First-principles data

r2SCAN+rVV10 predicts that polar orthorhombic (space group No. 29) ZrO2 with Sr on 3.12% of cation sites, compensating V_O on 1.56% and uncompensated V_O on 1.56% of O sites (stress-free, one quasi-random Zr31SrO62 cell, single domain, axis 1 the long one and 3 along the polarization as counted from fluorite) has a piezoelectric tensor component e33 at fixed internal coordinates of 0.60 C/m2, an internal-relaxation part of the piezoelectric stress coefficient e33 of -2.31 C/m2 and a clamped-ion elastic constant C33 of 405 GPa.

r2SCAN+rVV10 gives cadmium-doped wurtzite ZnO (8.33% of cation sites) ((0001) film at +3% biaxial strain, one quasi-random Zn44Cd4O48 cell, single domain) a piezoelectric tensor component e33 at fixed internal coordinates of -0.56 C/m2, an internal-relaxation part of the piezoelectric stress coefficient e33 of 2.46 C/m2 and a clamped-ion elastic constant C33 of 259 GPa.

r2SCAN+rVV10 gives wurtzite AlN with Mg and Zr substituting for 25% and 25% of all cations, respectively, and confined to every second (0001) plane (stress-free, Al24Mg12Zr12N48 cell, single domain) a piezoelectric tensor component e33 at fixed internal coordinates of -0.55 C/m2, an internal-relaxation part of the piezoelectric stress coefficient e33 of 2.63 C/m2 and a clamped-ion elastic constant C33 of 355 GPa.

r2SCAN+rVV10 gives Hf0.5Zr0.5O2 (orthorhombic, Pca21, polar) with 1.56% of the anions replaced by Se (stress-free, one quasi-random Hf16Zr16O63Se cell, single domain, axis 1 the long one and 3 along the polarization as counted from fluorite) a piezoelectric tensor component e33 at fixed internal coordinates of 0.59 C/m2, an internal-relaxation part of the piezoelectric stress coefficient e33 of -2.01 C/m2 and a clamped-ion elastic constant C33 of 431 GPa.

r2SCAN+rVV10 predicts that polar orthorhombic (Pca21) HfO2 with Al on 3.12% of the cation sites, Y on 3.12% of the cation sites and compensating vacancies on 1.56% of the O sites (stress-free, one quasi-random Hf30AlYO63 cell, single domain, axis 1 the long one and 3 along the polarization as counted from fluorite) has a piezoelectric tensor component e33 at fixed internal coordinates of 0.57 C/m2, an internal-relaxation part of the piezoelectric stress coefficient e33 of -1.98 C/m2 and a clamped-ion elastic constant C33 of 449 GPa.

r2SCAN+rVV10 predicts that Si,Ti-codoped polar orthorhombic ZrO2 (Pca2₁) with 3.12% Si and 3.12% Ti on the cation sites (stress-free, one quasi-random Zr30SiTiO64 cell, single domain, axis 1 the long one and 3 along the polarization as counted from fluorite) (remark: the polar phase is strongly distorted; functionals disagree widely) has a piezoelectric tensor component e33 at fixed internal coordinates of 0.50 C/m2 and an internal-relaxation part of the piezoelectric stress coefficient e33 of -2.89 C/m2.

r2SCAN+rVV10 gives calcium-doped wurtzite ZnS (33.3% of cation sites) (stress-free, one quasi-random Zn32Ca16S48 cell, single domain) a piezoelectric tensor component e33 at fixed internal coordinates of -0.49 C/m2, an internal-relaxation part of the piezoelectric stress coefficient e33 of 1.47 C/m2 and a clamped-ion elastic constant C33 of 142 GPa.